compound; symmetry; system; theory; remark; ionization energy [eV]; observed
trigonal Te; P3121; (0001) surface, 6.0 Å film; DFT-r2SCAN; -; 5.84; Te (P3121): ionisation energy 4.9 eV (sum of gap and electron affinity)
ordered Hf0.5Zr0.5S1.25Se0.75; -; two-dimensional (2D) nanosheet; DFT-PBEsol; -; 5.84; -
ordered Hg0.8Zn0.2S; #160; (11-20) surface plane, 4.2 Å slab; r²SCAN+D3(BJ); -; 5.94; -
cubic barium chloride; #225; (111) surface plane, 12.8 Å slab; PBE0@PBE; -; 8.51; -
BrCsF; #139; (110) surface plane, 9.1 Å slab; DFT (LDA); -; 5.86; -
BiSbSeTe2; #160; two-dimensional (2D) nanosheet, 1 layer thick; r²SCAN+D3(BJ); doubtful; 5.72; -
GaCl2; Pnna; (001) surface, 14.2 Å film; DFT-r2SCAN; -; 7.40; -
Ga3AlN4; Cm; (010) surface, 4.7 Å film; HSE06@PBE; -; 6.30; -